{"formula": "Zr6GaBi", "sg": "Pm-3", "case": "yttrium at the zirconium position, 1-in-24 replacement", "xc": "BEEF-vdW", "remark": "doubtful: it includes the strain energy of another functional's geometry", "energy of substitution [eV]": 0.24}